* In3Au2PtY3 (P-62m, no. 189), (10-10) face, 19.9 Å thick layer: r2SCAN+SOC (remark: doubtful: it includes the strain energy of another functional's geometry) surface energy 1.4 J/m²
* Al3ZnSc2 (P63/mmc, no. 194), (10-10) face, 13.8 Å thick layer: SG4 (remark: doubtful: it includes the strain energy of another functional's geometry) surface energy 1.6 J/m²
* Mg5Rh6Bi (Cmmm), (010) surface, 19.8 Å film: GGA-PBEsol surface energy 1.8 J/m²
* AgTeSe4 (P2/c, no. 13), (110) face, 11.9 Å thick layer: HSE06 (remark: doubtful: it includes the strain energy of another functional's geometry) surface energy 0.0 J/m²
* Al2FeMn (Fm-3m, no. 225), (110) face, 6.1 Å thick layer: optPBE-vdW surface energy 1.9 J/m²
* YCa3 (P4/nmm, no. 129), (110) face, 8.0 Å thick layer: r2SCAN+SOC (remark: doubtful: it includes the strain energy of another functional's geometry) surface energy 0.6 J/m²
* CuBaBSe3 (C2/m, no. 12), (100) face, 5.1 Å thick layer: rev-vdW-DF2 (remark: doubtful: it includes the strain energy of another functional's geometry) surface energy 0.4 J/m²
* RhLiNa2H6 (Fm-3m, no. 225), (110) face, 10.2 Å thick layer: MACE-MPA-0 (machine-learned potential) surface energy 0.5 J/m²
* AuW (Pm-3m, no. 221), (110) face, 4.5 Å thick layer: MACE-MPA-0 (machine-learned potential) surface energy 1.0 J/m²
* AuCs5Br4 (I4/mmm, no. 139), (001) face, 18.0 Å thick layer: HSE12 (remark: doubtful: it includes the strain energy of another functional's geometry) surface energy 0.1 J/m²
* Mo5Ta2 (R-3m, no. 166), (0001) face, 19.3 Å thick layer: HSEsol+SOC (remark: doubtful: it includes the strain energy of another functional's geometry) surface energy 3.5 J/m²
* Rh4Ni (Immm), (001) surface, 13.2 Å film: MS0 (remark: doubtful: it includes the strain energy of another functional's geometry) surface energy 2.7 J/m²